We ran r²SCAN on HSE06 geometries on Be on In's site in bixbyite In2O3 (Ia-3) (charge +1, spin 1, on the In site with 6 O at a mean 2.19 Å, about C1 symmetry, nucleus: In with 6 O at 2.11 to 2.25 Å, 2.25 Å from the atom with the most spin) (remark: a lower, rearranged state exists) and found that its quadrupole coupling eQVzz/h of ¹¹⁵In is 145 MHz and its net spin on the atom (in its Voronoi cell) is -0.005 electrons.
We ran ωB97X-D3(BJ) on the gas-phase protolysis Ir(acac)(CO)2 + PH3 → Ir(PH2)(CO)2 + Hacac (Hacac: acetylacetone (enol), acac: acetylacetonate) and found that its Ir-P distance (new bond in the first product) is 2.19 Å, its Ir-P Mayer bond order (new bond in the first product) is 1.43, its Hirshfeld charge on the Ir in the first product is -0.06 e, its H-O distance (new bond in the second product) is 1.01 Å and its H-O Mayer bond order (new bond in the second product) is 0.86.
When the Fe_Mo-V_Te defect pair in a free-standing 2H-MoTe$_{2}$ monolayer is calculated with HSE06 hybrid DFT (remark: such sites, shapes and spins missed their lab check), the distance from the Fe atom to its nearest neighbour, Te (charge +1) is 2.59 Å, the Bader charge of the Fe atom (charge +1) is 0.48 e, the distance from the Fe atom to its nearest neighbour, Te (charge 0) is 2.58 Å, the Bader charge of the Fe atom (charge 0) is 0.48 e, the distance from the Fe atom to its nearest neighbour, Te (charge -1) is 2.56 Å and the Bader charge of the Fe atom (charge -1) is 0.50 e.
We ran r²SCAN + T-matrix on the point defect Fe$_\text{C}$ in 3C-silicon carbide (#216) (off-site Fe (Fe_i-vacancy-like), q = +1, total spin moment 1 μ$_{B}$) (remark: not checked against measurements; the defect's scattering is probably a little low; a charged defect's resonance can depend on the cell's size; leaves out scattering by the defect's spin or reorientation) and found that its lowest resonant phonon-scattering frequency (sharp or broad, from the scattering phase shifts) is 3.8 THz.
When the transition state in the aqueous cleavage of the Ge-H bond of Ge(GeH3)3-H (a cluster model of germanium) by F⁻ with NH4⁺ (3 further explicit waters, etchant at 1 mol/L, its parts already together, direct path with no adduct; at this point: Ge-F forms, Ge-H breaks and H transfer) is calculated with ωB97M-V/SMD//B3LYP-D4, the Ge-H Wiberg bond order (bond to the leaving group) is 0.29, the intrinsic atomic orbital charge on the central Ge is 0.33 e, the intrinsic atomic orbital charge on the leaving H is -0.22 e and the Ge-F Wiberg bond order (forming bond) is 0.34.
When SiH$_{3}$N(CH$_{3}$)$_{2}$* on CO-precovered Si-terminated t-MoSi$_{2}$(112) (8.1 CO per nm²) (periodic surface cell of 1.24 square nanometres) is calculated with rev-vdW-DF2 (remark: the surface itself rearranges; the layer rearranges into a lower form than its reference; the layer has a lower arrangement that the search missed; may include a further rebuilding of the surface), the longest C-N bond length within the adsorbate is 1.45 Å, the N-Si bond length within the adsorbate is 1.74 Å and the longest Si-H bond length within the adsorbate is 1.50 Å.
We ran binary-encounter-Bethe (BEB) theory on G0W0 levels//ωB97X-D3(BJ) on gaseous Mg(SiMe3)Cl (name: chloro(trimethylsilyl)magnesium) (remark: not checked against measurements) and found that its electron-impact ionization rate coefficient (Maxwellian electrons, kT = 2 eV) is 7.4e-16 m³/s, its electron-impact ionization rate coefficient (Maxwellian electrons, kT = 3 eV) is 5.5e-15 m³/s, its electron-impact ionization rate coefficient (Maxwellian electrons, kT = 5 eV) is 3.3e-14 m³/s and its electron-impact ionization rate coefficient (Maxwellian electrons, kT = 10 eV) is 1.6e-13 m³/s.
We ran PBEsol on HSE06 geometries on the (W$_\text{Hf}$–Sn$_\text{Hf}$) defect complex in monoclinic hafnium oxide (charge -1, spin 1/2, about C1 symmetry, nucleus: Hf with 7 O at 2.05 to 2.24 Å, 3.4 Å from the atom with the most spin) (remark: hardly checked against measurements for such a metal; this charge is never the stable one; may be spin-contaminated; the isotropic part lacks core polarization) and found that its isotropic ¹⁷⁷Hf hyperfine coupling a is 17.2 MHz and its axial ¹⁷⁷Hf hyperfine coupling b (A∥ = a + 2b) is 0.55 MHz.
We ran r²SCAN+rVV10 on EtOH adsorbed on bare WC(0001), ending in W (molecularly adsorbed at 1.14 per nm²) and found that its deformation energy of the surface is 0.06 eV, its deformation energy of the adsorbate is 0.03 eV, its interaction energy of the deformed adsorbate and surface is -1.16 eV and its nonlocal dispersion term of the adsorption energy is -0.28 eV.
We ran r²SCAN molecular dynamics on the recoil ejection of N from the surface of (111)-oriented copper with 18.2 × 10¹⁴ nitrogen atoms/cm² added to its bare surface (outermost N atom with 4 N-Cu bonds to the surface, 6.513 eV recoil along the outward surface normal, 0.66 nm² cell, 0 K, single trajectory) and found that its gain in potential energy (at 76.19 fs) is 5.52 eV.
We ran DD-PBE0 on HSE06 geometries on the (O$_\text{i}$–Ti$_\text{Zr}$) defect complex in monoclinic zirconia (charge -1, spin 1/2, about C1 symmetry, nucleus: Zr with 8 O at 2.07 to 2.35 Å, 2.13 Å from the atom with the most spin) (remark: this charge is never the stable one; the isotropic part lacks core polarization) and found that its axial ⁹¹Zr hyperfine coupling b (A∥ = a + 2b) is 0.36 MHz.
When diffusion of interstitial oxygen in vanadium disilicide (#180) ((001) in-plane, fastest direction overall, O$_{2}$ gas at 1 bar, extrapolated from infinite dilution assuming no compound forms) is calculated with r²SCAN + harmonic transition-state theory (remark: not checked against measurements; a lower path may have been missed), the log10 of the permeability in atoms/(m s) (100 °C) is 8.7, the log10 of the permeability in atoms/(m s) (400 °C) is 12.4 and the log10 of the permeability in atoms/(m s) (800 °C) is 14.3.
When vanadium substituting for boron in cubic boron nitride (N↑ − N↓ equivalent to 1 μB at q = +1 and 2 μB at q = 0) is calculated with r²SCAN + one-dimensional multiphonon theory with HSE06 coupling (remark: other routes probably dominate; depends on where the coupling is taken; such values missed their lab check badly, and real capture can be far faster), the direct multiphonon capture cross-section at 300 K (hole capture at charge 0) is 2e-22 cm².
When the dissociation of adsorbed SiH$_{3}$CH$_{3}$ into adsorbed CH$_{3}$ and SiH$_{3}$ on Si-terminated NbSi$_{2}$(10$\bar{1}$2) with 16.9 preadsorbed Nb atoms per nm² (periodic surface cell of 1.53 square nanometres) is calculated with harmonic transition-state theory on rev-vdW-DF2 (remark: this method missed its lab check on clean surfaces' barriers; the surface itself rearranges; the layer rearranges into a lower form than its reference; an adsorbed state may be short-lived; the layer is metastable; only an estimate, as no saddle converged; may be too fast, as any rise to the separated fragments isn't counted), the log10 of the backward rate constant in s⁻¹ (300 °C, per site at unit coverages) is 5.1.
When the reaction Ti-O + H2 → Ti-H + H-O of one molecule with one Ti-O bond in amorphous SrTiO3 (at one 1.74 Å bond picked as typical, with the attacked Ti bonded to 5 O, and the leaving O to 1 Ti and 3 Sr at angles of 111°, 127° and 142° to the bond) is calculated with r²SCAN on r²SCAN+rVV10 geometries (remark: barely checked against measurements; a learned potential made the glass; other bonds change too; probably about 0.2 eV too low, to judge by coupled cluster on molecules; the search is unsure in glasses with a metal; reducing the cations instead may be far more favourable; includes the molecule's move from another atom, where it may react more easily; the attacked bond doesn't fully break), the activation barrier (from the molecule's lowest state beside the bond) is 1.08 eV.
We ran r2SCAN meta-GGA on an O atom (bonded to 3 Ga; 2.57 Å from the defect) at interstitial H (charge -1; as H on metal; nearest metals Ga at 1.8 Å, In at 2.0 Å, In at 2.1 Å, Ga at 3.0 Å and Ga at 3.6 Å) in amorphous In-Ga oxide (In:Ga = 1:2) (remark: such values missed their lab check; a learned potential made the glass; usually not the lowest form at this charge) and found that its quadrupole coupling C_Q of ¹⁷O is 4.88 MHz and its field-gradient asymmetry η is 0.08.